First-principles data

Within r2SCAN meta-GGA, rhombohedral LiLuO₆WZn in R3 is found to have a calculated density of 7.67 g/cm³, an energy relative to the most stable decomposition products of 61 meV atom⁻¹ and an E_coh of 5.83 eV atom⁻¹.